Computed values

formula, symmetry, system, method, result
In2Ga2PAs3, R3m, -, r²SCAN, lattice parameter along the a axis 4.128 Å; unit-cell edge length c 40.55 Å
Ni6InAs, P4/mmm, -, PBEsol, lattice parameter along the a axis 3.613 Å; unit-cell edge length c 7.195 Å
Ge3Si3N8, P-6, "In substituting for Ge, 1 in 6", PBEsol, lattice parameter along the a axis 7.936 Å; unit-cell edge length c 3.033 Å; ⟨d⟩ from the doped site to its 4 NNs 2.032 Å; relative change in volume per atom 3.172 %
GeSi5C6, P3m1, -, PBEsol, lattice parameter along the a axis 3.104 Å; unit-cell edge length c 15.25 Å